formula  symmetry  functional  remark  formation energy [eV/atom]
Na5LiSe6  Amm2, #38  PET-OMat-S (machine-learned potential)  doubtful  -0.82
WMo3S8  P-6m2, #187  r2SCAN  doubtful: it includes the strain energy of another functional's geometry  -0.95
HfZrC2  Fd-3m, #227  PBEsol  -  -0.98
RuCoSi4  P4/mmm, #123  PBE  -  -0.36
GaAl4As5  Cm, #8  MACE-MPA-0 (machine-learned potential)  -  -0.46
ZrRu2N3  Immm, #71  PBEsol  -  -0.35
Sn2PbSi  R3m, #160  rev-vdW-DF2  -  0.27
Ru5Ni3Ag2  Cmmm, #65  PBE  -  0.44